Computed values

According to r2SCAN, an As DB (neighbors: 2 Ga, 1 In) with Cl added, close to the interface between Al2O3 and In0.5Ga0.5As(110) (interface 2: lower (110) face of In0.5Ga0.5As abutting Al2O3, 1.0 Å into In0.5Ga0.5As) (remark: one site in one model; one charge is only metastable; a lower structure may be missing; the passivant also bonds to other atoms; the passivant doesn't stay bonded at the defect; the defect moves or rebonds away from this site; a nearby site is lower; a lower state of another sort isn't counted; the same calculation in HSE06 missed its lab check) has a 0/-1 trap level above the In0.5Ga0.5As valence band edge of 0.72 eV and a 0/-2 trap level above the In0.5Ga0.5As valence band edge of 0.70 eV.